First-principles data

δ-dinickel silicide (uniaxial strain ε = +1% along [100]) was studied in PET-OMat-S (machine-learned potential), where its strain energy E_s equals 0.387 meV/atom and its axial stress under uniaxial loading (tensile positive) equals 1.125 GPa.

RbRu2Ge2 (space group Fddd) (+2% biaxial strain in the (100) plane, other dimensions held) was studied in DFT-PBE, where its strain energy E_s equals 9.933 meV/atom and its average in-plane normal stress (+ tensile, − compressive) equals 3.655 GPa.

Within DFT-PBEsol, TaNbO5 (space group Pmm2) (+3.6% shear strain between [100] and [010]) is found to have a strain energy E_s of 1.146 meV/atom and a τ_shear of 0.731 GPa.

Within DFT-PBE, CrFeNi2P2 (space group P-62m) (+3% biaxial strain in the (0001) plane, other dimensions held) (remark: doubtful) is found to have a strain energy E_s of 18.86 meV/atom.

trigonal barium disilicide (shear strain of +1.5% between the [11-20] and [0001] directions) was studied in MACE-MPA-0 (machine-learned potential), where its strain energy E_s equals 0.795 meV/atom and its τ_shear equals 0.661 GPa.

rhombohedral Ti4NbN5 (space group R-3m) (uniaxial strain ε = +0.8% along [0001]) was studied in GFN1-xTB (tight binding), where its strain energy E_s equals 0.475 meV/atom and its axial stress under uniaxial loading (tensile positive) equals 2.153 GPa.

Within r2SCAN+D4, trigonal Se (space group P3221) (-1.6% biaxial strain in the (10-10) plane) is found to have a strain energy E_s of 2.005 meV/atom and an average in-plane normal stress (+ tensile, − compressive) of -0.709 GPa.

monoclinic Hf2VPtSi4 (space group Pm) (uniaxial strain ε = +1% along [100]) was studied in PET-MAD-S 1.6 (machine-learned potential), where its strain energy E_s equals 0.867 meV/atom and its axial stress under uniaxial loading (tensile positive) equals 1.843 GPa.

fluorite-type barium chloride (uniaxial strain ε = -0.75% along [001]) was studied in DFT-PBE, where its strain energy E_s equals 0.296 meV/atom and its axial stress under uniaxial loading (tensile positive) equals -0.315 GPa.

Within PET-OMat-S+D3(BJ) (machine-learned potential), trigonal VSnS4 (space group P3m1) (-0.5% (0001) biaxial strain) is found to have a strain energy E_s of 0.447 meV/atom and an average in-plane normal stress (+ tensile, − compressive) of -0.718 GPa.

Within DFT-r2SCAN, a two-dimensional structure of SbGaSe2Te (+1% in-plane biaxial strain) (remark: doubtful: it includes the strain energy of another functional's geometry) is found to have a strain energy E_s of -2.009 meV/atom.

Within PET-OMat-S (machine-learned potential), MnCoPtNi (space group Pmmm) (+1.5% biaxial strain in the (001) plane) is found to have a strain energy E_s of 3.846 meV/atom and an average in-plane normal stress (+ tensile, − compressive) of 3.227 GPa.

trigonal Hg3SeTe2 (space group P3m1) (uniaxial strain ε = -3.6% along [0001]) was studied in DFT-PBEsol, where its strain energy E_s equals 7.390 meV/atom and its axial stress under uniaxial loading (tensile positive) equals -1.862 GPa.

hexagonal ordered Mo0.5W0.5S2 (space group P-6m2) (+1% (0001) biaxial strain, out-of-plane dimension fixed) was studied in GFN1-xTB (tight binding) (remark: doubtful: it relaxed to a cell whose proportions differ from the given one's by over 8%), where its strain energy E_s equals 2.310 meV/atom and its average in-plane normal stress (+ tensile, − compressive) equals 2.111 GPa.

Within DFT-PBE, ReSTe (space group F-43m) (+4.5% shear strain between [001] and [110]) is found to have a strain energy E_s of 6.715 meV/atom and a τ_shear of 2.137 GPa.

orthorhombic SnSi2Ge3 (space group Imm2) (uniaxial strain ε = -1% along [001]) was studied in DFT-PBEsol, where its strain energy E_s equals 0.682 meV/atom and its axial stress under uniaxial loading (tensile positive) equals -0.884 GPa.

trigonal InGa3Se2S2 (space group P3m1) (+3% (0001) biaxial strain) was studied in PET-OMat-S+D3(BJ) (machine-learned potential), where its strain energy E_s equals 13.96 meV/atom and its average in-plane normal stress (+ tensile, − compressive) equals 2.927 GPa.

monoclinic Li2BeSiO4 (lithium beryllium silicate) (space group Pc) (uniaxial strain ε = +2.25% along [010]) was studied in optB88-vdW, where its strain energy E_s equals 1.898 meV/atom and its axial stress under uniaxial loading (tensile positive) equals 2.856 GPa.

Within MACE-MPA-0 (machine-learned potential), Eu2STe (space group P4/mmm) (-1% uniaxial strain along [001]) is found to have a strain energy E_s of 0.988 meV/atom and an axial stress under uniaxial loading (tensile positive) of -1.059 GPa.

CuAu-type In0.5Ga0.5As (-0.75% (001) biaxial strain) was studied in DFT-PBE, where its strain energy E_s equals 0.824 meV/atom and its average in-plane normal stress (+ tensile, − compressive) equals -0.640 GPa.

Within DFT-PBEsol, WMo2Si6 (space group C222) (-4.5% biaxial strain in the (001) plane) is found to have a strain energy E_s of 88.00 meV/atom and an average in-plane normal stress (+ tensile, − compressive) of -26.08 GPa.

Within PET-MAD-S 1.6+D3(BJ) (machine-learned potential), GaS (space group R-3m) (-1% uniaxial strain along [1-100]) is found to have a strain energy E_s of 0.695 meV/atom and an axial stress under uniaxial loading (tensile positive) of -1.056 GPa.

Within SevenNet-0 (machine-learned potential), hexagonal CoNb3S6 (space group P6322) (-3% (0001) biaxial strain) is found to have a strain energy E_s of 24.04 meV/atom and an average in-plane normal stress (+ tensile, − compressive) of -8.084 GPa.

Cd2SeTe (space group P-4m2) (+3% biaxial strain in the (001) plane) was studied in Stillinger-Weber (force field), where its strain energy E_s equals 12.16 meV/atom and its average in-plane normal stress (+ tensile, − compressive) equals 2.056 GPa.